Computed values

formula  space group  system  method  remark  defect formation energy [eV]
TiGaAl  I41/amd  neutral Ti-on-Ga antisite, 24-atom cell, from the pure elements  r2SCAN  -  0.41
Zr$_3$Nb$_3$C$_2$N$_4$  P4mm, #99  neutral Nb monovacancy (VNb) (site 2 of 3), pure-element reservoirs, 48-atom supercell  PBEsol  doubtful  3.96
Ti3Te  Pm-3n  neutral Te vacancy, 32-atom cell, Ti-rich  r2SCAN+SOC  -  3.13
Hf$_4$BN$_3$  Pm$\bar{3}$m, #221  neutral N monovacancy (VN), pure-element reservoirs, 32-atom supercell  PBEsol  -  3.91
ordered InP$_{0.6}$Sb$_{0.4}$  C2, #5  neutral In monovacancy (VIn) (site 3 of 3), pure-element reservoirs, 40-atom supercell  r2SCAN  doubtful  3.85
HfPd$_{14}$Al  P4/mmm, #123  neutral Pd monovacancy (VPd) (site 3 of 5), pure-element reservoirs, 32-atom supercell  PBEsol  -  1.77
Mo$_3$VTe$_8$  P$\bar{6}$m2, #187  neutral vanadium-on-Te antisite (site 1 of 4), pure-element reservoirs, 36-atom supercell  r2SCAN  doubtful: it includes the strain energy of another functional's geometry  2.60
MgSc$_2$Au  P4/mmm, #123  neutral Mg-on-Au antisite (MgAu), pure-element reservoirs, 32-atom supercell  PBEsol  -  1.82
Cs$_2$KRhF$_6$  Fm$\bar{3}$m, #225  neutral Cs monovacancy (VCs), pure-element reservoirs, 40-atom supercell  HSE06  doubtful: it includes the strain energy of another functional's geometry  5.10
Hf4Al3  Cmmm  neutral C interstitial, 28-atom cell, Al-rich  LAK  doubtful: it includes the strain energy of another functional's geometry  1.68
NbFeCo$_4$  F$\bar{4}$3m, #216  neutral Co monovacancy (VCo), pure-element reservoirs, 24-atom supercell  r2SCAN  doubtful: it includes the strain energy of another functional's geometry  0.94
Ca$_2$PdAl$_3$  R$\bar{3}$m, #166  neutral Ca monovacancy (VCa), pure-element reservoirs, 24-atom supercell  PBEsol  -  2.11
Ca$_5$SbP$_2$  I4/mcm, #140  neutral Ca self-interstitial (Ca$_\text{i}$), pure-element reservoirs, 32-atom supercell  r2SCAN  -  2.35
ZrO$_2$  C2/m, #12  neutral Zr monovacancy (VZr) (site 2 of 2), 36-atom supercell, O-rich conditions  SCAN+rVV10  doubtful: it includes the strain energy of another functional's geometry  6.14
MgRh$_2$PtB  P4/mmm, #123  neutral B monovacancy (VB), pure-element reservoirs, 30-atom supercell  HSE06  doubtful: it includes the strain energy of another functional's geometry  1.80
BaCaSbBr  R$\bar{3}$m, #166  neutral Sb self-interstitial (Sb$_\text{i}$), pure-element reservoirs, 32-atom supercell  SevenNet-0 (machine-learned potential)  -  -0.14
CdHg$_3$S$_2$Te$_2$  Amm2, #38  neutral Hg-on-Cd antisite (HgCd), pure-element reservoirs, 32-atom supercell  r2SCAN  -  0.93
InAl$_5$P$_2$As$_4$  Pm, #6  neutral O at an interstitial site (O$_\text{i}$), pure-element reservoirs, 24-atom supercell  HSE06  doubtful: it includes the strain energy of another functional's geometry  -1.96
Pd$_6$Au$_5$In  Immm, #71  neutral Pd monovacancy (VPd) (next to 7 Au, 1 In and 4 Pd), pure-element reservoirs, 36-atom supercell  SevenNet-0 (machine-learned potential)  -  0.76
Ca$_2$Ru$_2$O$_7$  Imma, #74  neutral Ca self-interstitial (Ca$_\text{i}$), pure-element reservoirs, 44-atom supercell  N12  doubtful: it includes the strain energy of another functional's geometry  -3.43
CaLa$_2$SbN  P4/mmm, #123  neutral La monovacancy (VLa), pure-element reservoirs, 30-atom supercell  r2SCAN  -  0.38
In$_5$Al$_3$As$_4$Sb$_4$  R3m, #160  neutral Al-on-In antisite (AlIn) (site 3 of 5), pure-element reservoirs, 64-atom supercell  SevenNet-l3i5 (machine-learned potential)  -  -0.33
KNaTa$_2$O$_6$  Amm2, #38  neutral O monovacancy (VO) (2-fold site), pure-element reservoirs, 40-atom supercell  HSE06  doubtful: it includes the strain energy of another functional's geometry  6.29
Hf$_4$InTe$_8$  R$\bar{3}$m, #166  neutral In self-interstitial (In$_\text{i}$), pure-element reservoirs, 26-atom supercell  PET-OMat-S (machine-learned potential)  -  0.36
Zr$_6$Ti$_{12}$O  R$\bar{3}$m, #166  neutral H at an interstitial site (H$_\text{i}$), pure-element reservoirs, 38-atom supercell  PET-OMAD-S (machine-learned potential)  -  -0.74
Sr$_3$Ta$_2$O$_7$  I4/mmm, #139  neutral O monovacancy (VO) (site 3 of 3), pure-element reservoirs, 24-atom supercell  MACE-MPA-0 (machine-learned potential)  -  5.31
ScInAlN$_3$  P2/m, #10  neutral In monovacancy (VIn) (site 2 of 2), pure-element reservoirs, 48-atom supercell  vdW-DF-cx  doubtful: it includes the strain energy of another functional's geometry  4.29
Rh4CuZn3  I4/mmm  neutral Rh-on-Zn antisite (site 2 of 2), 32-atom cell, from the pure elements  r2SCAN  -  1.18
Ti$_3$MnFe$_2$  P4/mmm, #123  neutral Ti monovacancy (VTi) (next to 8 Fe), pure-element reservoirs, 24-atom supercell  MACE-MPA-0 (machine-learned potential)  -  4.18
TaSn3Se8  P-3m1  neutral Sn vacancy (site 2 of 2), 36-atom cell, from the pure elements  PET-OMAD-S (machine-learned potential)  doubtful: it includes the strain energy of another functional's geometry  4.86
Sr$_5$BiAs$_2$  I4/mcm, #140  neutral Sr monovacancy (VSr) (3-fold site), pure-element reservoirs, 32-atom supercell  optB88-vdW  doubtful: it includes the strain energy of another functional's geometry  1.80
KLaTi$_2$O$_6$  C2/m, #12  neutral O monovacancy (VO) (2-fold site), pure-element reservoirs, 30-atom supercell  HSE06  -  5.85